Compound	Symmetry	Method	Result
NaMgAgC$_{4}$ (sodium magnesium silver carbide)	R3m, rhombohedral	r2SCAN	volume 18.5 Å³/atom
Ce-Nb-Ru compound CeNb$_{4}$Ru$_{5}$	P4/m, tetragonal	r2SCAN	density 10.11 g/cm³; energy above competing phases 129 meV/atom; cohesive energy 6.34 eV/atom; states at Fermi level 1.10 per eV per atom
Na2TeCl6	R-3	r2SCAN+rVV10	volume 26.2 Å³/atom
BiHgOSeF	P4/nmm, tetragonal	HSE06	theoretical band gap 2.12 eV